Q: What does r2SCAN give for SrSO3 (P21/m)?
A: The shear modulus of elasticity is 36.1 GPa, the Young modulus is 91.3 GPa, the ν is 0.26, the density ρ is 3.94 g/cc, the bulk modulus under hydrostatic loading is 61.7 GPa and the universal anisotropy factor A_U is 0.54.
In the lab, SrSO3 (orthorhombic) shows a density of 3.9 g/cm³.

Task: estimate the r2SCAN result for Ca₃MgNi₁₄ (R3m).
Answer: DOS at E_F 0.71 per eV per atom

Task: estimate the r2SCAN result for Ca₃Cu₈Sn₄ (P6₃mc).
Answer: DOS at E_F 0.37 per eV per atom

Task: estimate the r2SCAN+rVV10 result for Sc₅MgSb₆ (C2/m).
Answer: ε_2^inter(0.5 eV) 9.9, ε_2^inter(0.75 eV) 20, ε_2^inter(1 eV) 7.1, ε_2^inter(1.25 eV) 19, ε_2^inter(1.5 eV) 16 and ε_2^inter(2 eV) 14

Task: estimate the r2SCAN+rVV10 result for Ba₂Ge₂Bi (Cmmm).
Answer: mean Bader basin volume V_Bader of Ba 28.3 Å3, mean Bader basin volume V_Bader of Ge 28.9 Å3 and mean Bader basin volume V_Bader of Bi 43.5 Å3

Task: estimate the r2SCAN result for Ca₈Pd₂Ga (Cm).
Answer: mean Bader basin volume V_Bader of Ca 19.6 Å3, mean Bader basin volume V_Bader of Pd 59.2 Å3 and mean Bader basin volume V_Bader of Ga 64.6 Å3

Task: estimate the r2SCAN+rVV10 result for Cs₃CrS₃ (Cmce).
Answer: calculated lowest direct bandgap 0.63 eV

Task: estimate the r2SCAN+rVV10 result for C₄H₅LiO₂ (C2/c).
Answer: B/G ratio 1.77, compressional wave velocity 4.63 km s⁻¹, transverse sound velocity 2.63 km s⁻¹, average speed of sound 2.92 km s⁻¹, T_D 417 K and minimum lattice thermal conductivity 1.3 W m-1 K-1

Task: estimate the r2SCAN result for Y6SbP2Se3 (C2/m).
Answer: reflectance dip wavelength 670 nm and dip reflectance 15 %

Q: What does r2SCAN+rVV10 give for Rb2GeOSe2 (C2/m)?
A: The average partial charge on rubidium by Bader partitioning is 0.82 e, the average partial charge on germanium by Bader partitioning is 1.62 e, the average partial charge on oxygen by Bader partitioning is -1.30 e and the average partial charge on selenium by Bader partitioning is -0.98 e.

Task: estimate the r2SCAN with spin–orbit coupling result for NbO(AsO₄) (Pna2₁).
Answer: valence-band spin splitting 0.00 meV and spin-orbit-induced spin splitting in the conduction band 3 meV

Q: What does r2SCAN give for ScTi₃C₂S₂ (P3m1)?
A: The shear modulus of elasticity is 132 GPa, the Young modulus is 317 GPa, the ν is 0.20, the density ρ is 4.39 g/cc, the bulk modulus under hydrostatic loading is 173 GPa and the universal anisotropy factor A_U is 0.03.

Q: What does r2SCAN+rVV10 give for GaRhF6 (C2/m)?
A: The in-plane conduction-band effective mass is 2.4 m_e, the DOS effective mass m_d* of the conduction band is 6.5 m_e, the electron effective density of states (Nc) at 300 K is 4.2e+20 cm^-3, the gap to the next-higher conduction band is 0.17 eV, the hole eff. mass is 7.4 m_e and the in-plane hole effective mass m*_h,∥ is 5.1 m_e.

Q: What does r2SCAN give for CaLa₃Si₈ (P4̄m2)?
A: The 450 nm reflectance is 46 %, the 550 nm reflectance is 53 %, the 633 nm reflectance is 57 % and the 650 nm reflectance is 57 %.

Task: estimate the r2SCAN result for Pb(HF₂)₂ (Fddd).
Answer: average partial charge on lead by Bader partitioning 1.68 e, average partial charge on hydrogen by Bader partitioning 0.74 e and average partial charge on fluorine by Bader partitioning -0.79 e

Q: What does r2SCAN give for CoRh3 (Pm-3m)?
A: The shortest Co–Rh distance is 2.66 angstrom.